First-principles data

Calculations on TlV2O6 in C2/m with DFT (r2SCAN) yield a states at Fermi level with spin-orbit coupling of 0.39 per eV per atom.